N interstitial in a TiN(111)/monoclinic HfO<sub>2</sub>(001)/TiN(111) stack (N = 6.3×10¹³ cm⁻², 1.4 Å from the electrode's outermost plane at interface 1) was studied in PBEsol (remark: one site in one model; the oxide holds a little charge at the Fermi level; only its sign was checked against measurements), where its electron injection barrier shift (positive = EWF increase) equals -0.02 eV.

Within HSE06, C on O's site in a stack of amorphous Al2O3 between TaN(001) electrodes with 4.8 more O per nm² (2.1 Å from the electrode's outer plane at interface 1, at a site bonded to 2 Al + 1 Ta, 8.0×10¹³ per cm²) (remark: one site in one model; only its sign was checked against measurements) is found to have an electron injection barrier shift (positive = EWF increase) of 0.16 eV.

Al on Zr's site in a stack of orthorhombic Hf0.5Zr0.5O2 between W(001) electrodes with 6.0 more O per nm² (interface 1, orthorhombic Hf<sub>0.5</sub>Zr<sub>0.5</sub>O<sub>2</sub> side, 3.1 Å from the electrode's outermost atomic plane, site with 7 bonds to O, sheet density 7.5×10¹³ cm⁻²) was studied in LAK (remark: one site in one model; only its sign was checked against measurements), where its electron injection barrier shift (positive = EWF increase) equals -0.06 eV.

N occupying one O site in a stack of orthorhombic-phase Hf<sub>0.5</sub>Zr<sub>0.5</sub>O<sub>2</sub> between (111)-oriented TiN electrodes (interface 2, 1.4 Å from the electrode's outermost plane, site bonded to 2 Hf and 3 Ti, 6.3×10¹³ /cm²) was studied in PBEsol (remark: one site in one model; the oxide holds a little charge at the Fermi level; only its sign was checked against measurements), where its electron injection barrier shift (positive = EWF increase) equals 0.04 eV.

H interstitial in a TiN(001)/monoclinic ZrO<sub>2</sub>(010)/TiN(001) stack (embedded 3.6 Å in the electrode at interface 2, 9.2×10¹³ cm⁻²) was studied in r2SCAN (remark: one site in one model; only its sign was checked against measurements), where its electron injection barrier shift (positive = EWF increase) equals 0.03 eV.

the F_O substitution in the Ti<sub>3</sub>AlC(001)/amorphous HfO<sub>2</sub>/Ti<sub>3</sub>AlC(001) sandwich (interface 1, 1.8 Å from the electrode's outermost plane, site bonded to 1 Al and 2 Hf, 7.2×10¹³ /cm²) was studied in r2SCAN (remark: one site in one model; includes a wider rearrangement of the stack; the oxide holds a little charge at the Fermi level; only its sign was checked against measurements), where its electron injection barrier shift (positive = EWF increase) equals -0.07 eV.